| Crystal | Symmetry | System | Method | Result |
|---|---|---|---|---|
| cubic WPtCuZn | F-43m, cubic | - | r2SCAN meta-GGA | lowest optical phonon at the zone centre (negative if imaginary) 117.7 cm⁻¹ |
| orthorhombic TiMoZnAl | Pmmm, orthorhombic | - | DFT (PBEsol) | lowest optical phonon at the zone centre (negative if imaginary) 149.9 cm⁻¹; electron-phonon coupling constant λ 0.426; electrons' mean free path at 300 K 7.189 nm |
| Sn4MgS5 | R-3m | on the lattice of Pb4MgS5 | r2SCAN meta-GGA | lowest optical phonon at the zone centre (negative if imaginary) -88.10 cm⁻¹ |
| orthorhombic Li2Ga | Cmcm, orthorhombic | ε_[010] = -2%, uniaxial | r2SCAN meta-GGA | lowest optical phonon at the zone centre (negative if imaginary) 62.54 cm⁻¹ |